Simulation summary

We ran PBEsol on LaY2Lu3O9 (Cm, No. 8) and found that its electron band mass is 1.01 m0.